Computed values

We ran r2SCAN+SOC on Sn_Ca^× (site 1 of 3) in Au2 Ca5 Sn1 in Fmmm (vs. pure elements, 32 atoms/cell) and found that its formation energy is 0.03 eV.
When a neutral Y vacancy in Y2Pd4GaSn3 in P-4m2 (30-atom cell, from the pure elements) is calculated with hybrid DFT (HSE06) (remark: doubtful: it includes the strain energy of another functional's geometry), the formation energy is 3.76 eV.
When Vac_Zr^× in Mo1 V4 Zr1 in F-43m (vs. pure elements, 24 atoms/cell) is calculated with DFT (PBEsol), the formation energy is 5.36 eV.
When V_C^× (next to 3 Mo and 3 Zr) in C4 Mo1 Ti2 Zr1 in R3m (vs. pure elements, 32 atoms/cell) is calculated with BLYP (remark: doubtful: it includes the strain energy of another functional's geometry), the formation energy is -0.03 eV.
We ran r2SCAN+SOC on a neutral C-on-Si antisite (site 1 of 2) in TiMoSiC3 in P3m1 (48-atom cell, from the pure elements) (remark: doubtful: it includes the strain energy of another functional's geometry) and found that its formation energy is 5.12 eV.
When a neutral Ag interstitial in BaAgAuSnSe4 in C2 (32-atom cell, from the pure elements) is calculated with DFT (r2SCAN), the formation energy is 1.34 eV.
When V_Ga^× (6-fold site) in Ga3 Pd2 Y2 in C2/m (vs. pure elements, 28 atoms/cell) is calculated with vdW-DF-C09 (remark: doubtful: it includes the strain energy of another functional's geometry), the formation energy is 2.14 eV.
We ran optB86b-vdW on O_i^× in Al3 P1 Sb2 in Pm (vs. pure elements, 48 atoms/cell) (remark: doubtful: it includes the strain energy of another functional's geometry) and found that its formation energy is -2.74 eV.
We ran r2SCAN+rVV10 on a neutral Ge-on-Te antisite in PdGeTe in P213 (24-atom cell, from the pure elements) (remark: doubtful: it includes the strain energy of another functional's geometry) and found that its formation energy is 1.03 eV.
We ran hybrid DFT (HSE06) on V_N^× (4-fold site) in Ba1 N2 Ti1 in P4/nmm (vs. pure elements, 32 atoms/cell) (remark: doubtful: it includes the strain energy of another functional's geometry) and found that its formation energy is 3.10 eV.
We ran MS1 on V_Y^× (next to 1 As, 2 P and 3 Se) in As1 P1 Se2 Y4 in P2/m (vs. pure elements, 32 atoms/cell) (remark: doubtful: it includes the strain energy of another functional's geometry) and found that its formation energy is 2.55 eV.
When V_Cu^× in As2 Au1 Cu1 K4 in C2/m (vs. pure elements, 32 atoms/cell) is calculated with DFT (r2SCAN), the formation energy is 0.96 eV.